Simulation summary

Formula  Case  Method  Remark  Result
the aqueous oxidation of the Si-Ge bond of Si(GeH3)(OH)F-GeH3 (a cluster model of SiGe) by H2O2  3 further explicit waters, etchant at 1 mol/L, multistep oxidation  LC-ωPBE-D3(BJ)/SMD//B3LYP-D4  this method missed its lab check; the change with temperature is unreliable; ωB97M-V's barriers for Ge and SiGe are far above those from measured etch rates  log10 of the Eyring rate constant per bond (s⁻¹) at 80 °C and 1 M etchant -4.2
HCl attack on a SnF3-OSn(OH)3 cluster representing SnO2 with Sn–O bond rupture in aqueous medium  3 additional explicit water molecules, 1 M preassociated etchant, incoming ligand binds to the metal first  LC-ωPBE-D3(BJ)/SMD//B3LYP-D4  this method missed its lab check; the change with temperature is unreliable; the metal has fewer neighbors than in many solids, so may react far more easily than its film; the metal may hold too few waters; ωB97M-V's barriers on metals are below measured ones; forms with a further bridge, which can be much lower, were left out  log10 of the per-bond transition state theory rate in s⁻¹ at 80 °C with 1 M preformed etchant complex 2.6
the aqueous cleavage of the Si-Si bond of Si(OH)-Si at a corner of a ten-atom cage cut from silicon and capped with H, as on a (111) face (a cluster model of silicon) by HF2⁻ with NH4⁺  3 further explicit waters, etchant at 1 mol/L, its parts already together, associative path  ωB97M-V/C-PCM//B3LYP-D4  this method missed its lab check; the change with temperature is unreliable  log10 of the per-bond transition state theory rate in s⁻¹ at 80 °C with 1 M preformed etchant complex -0.2
HF2⁻-induced cleavage of the Si-C bond of SiF3-CH2OH in water (cluster model of an as-deposited or plasma-treated low-k film)  3 additional explicit water molecules, 1 M etchant, associative mechanism  ωB97M-V/C-PCM//B3LYP-D4  this method missed its lab check; the change with temperature is unreliable  log10 of the Eyring rate constant per bond (s⁻¹) at 80 °C and 1 M etchant -3.1
aqueous reaction of the HF2⁻ ion with ZrF3–OSi(OH)3 (a molecular model of zirconium silicate) to cleave the Zr–O linkage  plus 3 explicit H2O, etchant conc. 1 M, route beginning with attachment of the incoming group to the metal  ωB97M-V/C-PCM//B3LYP-D4  this method missed its lab check; the change with temperature is unreliable; the metal has fewer neighbors than in many solids, so may react far more easily than its film; the metal may hold too few waters; ωB97M-V's barriers on metals are below measured ones; forms with a further bridge, which can be much lower, were left out  log10 of the Eyring rate constant per bond (s⁻¹) at 80 °C and 1 M etchant 7.2
Si–N bond scission in aqueous Si(CH2SiH3)(OH)2-NHSiH3, a molecular model of SiCN, by H2O with the aid of NH3  3 additional explicit water molecules, 1 M etchant, associative mechanism  LC-ωPBE-D3(BJ)/SMD//B3LYP-D4  this method missed its lab check; the change with temperature is unreliable; ωB97M-V's Si-N barriers are far below those from measured etch rates  log10 of the Eyring rate constant per bond (s⁻¹) at 80 °C and 1 M etchant 0.4
the aqueous cleavage of the Si-C bond of Si(OH)3-CH3 (a cluster model of a low-k organosilicate) by HF  4 further explicit waters, etchant at 1 mol/L, associative path  PBE0-D3(BJ)/SMD//B3LYP-D4  this method missed its lab check; the change with temperature is unreliable  log10 of the Eyring rate constant per bond (s⁻¹) at 80 °C and 1 M etchant -13.4
the aqueous cleavage of the Ta-N bond of TaO(OH)2-NHTaO(OH)2 (a cluster model of the oxidised surface of a nitride of Ta) by HF  3 further explicit waters, etchant at 1 mol/L, a path on which the metal first binds the new group  LC-ωPBE-D3(BJ)/SMD//B3LYP-D4  this method missed its lab check; the change with temperature is unreliable; the metal has fewer neighbors than in many solids, so may react far more easily than its film; the metal may hold too few waters; ωB97M-V's barriers on metals are below measured ones; forms with a further bridge, which can be much lower, were left out  log10 of the Eyring rate constant per bond (s⁻¹) at 80 °C and 1 M etchant 4.3
aqueous cleavage of the Si-O bond of SiH(SiH3)2-OH (a cluster model of silicon) by F⁻  3 additional explicit water molecules, 1 M etchant, associative mechanism  r²SCAN-D4/SMD//B3LYP-D4  this method missed its lab check; the change with temperature is unreliable; rough, as its top isn't a saddle  log10 of the Eyring rate constant per bond (s⁻¹) at 80 °C and 1 M etchant -1.0
aqueous silicon–carbon bond hydrolysis facilitated by 1,2-diaminoethane in the Si(OH)F2–CH3 cluster representing a low-κ organosilicate  3 additional explicit water molecules, 1 M etchant, associative mechanism  LC-ωPBE-D3(BJ)/SMD//B3LYP-D4  this method missed its lab check; the change with temperature is unreliable  log10 of the Eyring rate constant per bond (s⁻¹) at 80 °C and 1 M etchant -9.4
Si–N bond cleavage in water of the SiON model cluster Si(OSiH3)(NH2)2–NHSiH3 by HF2⁻ accompanied by NH4⁺  associative reaction path, 1 M etchant as a preformed complex, 3 added explicit waters  r²SCAN-D4/SMD//B3LYP-D4  this method missed its lab check; the change with temperature is unreliable; probably overstates the barrier, as another protonated group would leave first; another path, with a much lower barrier, may be taken instead; ωB97M-V's Si-N barriers are far below those from measured etch rates  log10 of the per-bond transition state theory rate in s⁻¹ at 80 °C with 1 M preformed etchant complex 5.0
Si-Si bond cleavage in SiH(OSiH3)2-SiH3 (a cluster model of the native oxide on silicon) by NH2O⁻ in aqueous solution  3 additional explicit water molecules, 1 M etchant, associative mechanism  r²SCAN-D4/SMD//B3LYP-D4  this method missed its lab check; the change with temperature is unreliable  log10 of the Eyring rate constant per bond (s⁻¹) at 80 °C and 1 M etchant 7.3
Si-O bond breaking in the Al silicate model anion SiF3-OAl(OH)3⁻ by HF in aqueous solution  3 additional explicit water molecules, 1 M etchant, associative mechanism  r²SCAN-D4/SMD//B3LYP-D4  this method missed its lab check; the change with temperature is unreliable; the metal has fewer neighbors than in many solids, so may react far more easily than its film; the metal may hold too few waters; forms with a further bridge, which can be much lower, were left out  log10 of the Eyring rate constant per bond (s⁻¹) at 80 °C and 1 M etchant 8.2
Si–H cleavage reaction of Si(OH)3-H with NH2O⁻ in water  3 additional explicit water molecules, 1 M etchant, associative mechanism  LC-ωPBE-D3(BJ)/SMD//B3LYP-D4  this method missed its lab check; the change with temperature is unreliable  log10 of the Eyring rate constant per bond (s⁻¹) at 80 °C and 1 M etchant 2.5
aqueous cleavage of the Si-O bond of Si(C(CH3)3)(CH3)2-OSiH3 (a cluster model of a silylated oxide or low-k film) by water  3 additional explicit water molecules, pure water, direct pathway without an adduct  LC-ωPBE-D3(BJ)/SMD//B3LYP-D4  this method missed its lab check; the change with temperature is unreliable  log10 of the per-bond transition state theory rate in s⁻¹ at 80 °C in pure H2O -12.8; log10 of the per-bond transition state theory rate in s⁻¹ at 160 °C in pure H2O -9.7
cleavage of the Si-N bond in SiF3-N(SiH3)2 (Si3N4 cluster model) by aqueous HF in the presence of H3PO4  associative reaction path, 1 M etchant as a preformed complex, 3 added explicit waters  r²SCAN-D4/SMD//B3LYP-D4  this method missed its lab check; the change with temperature is unreliable; another of the molecules may react from a side branch more easily; ωB97M-V's Si-N barriers are far below those from measured etch rates  log10 of the per-bond transition state theory rate in s⁻¹ at 80 °C with 1 M preformed etchant complex 6.8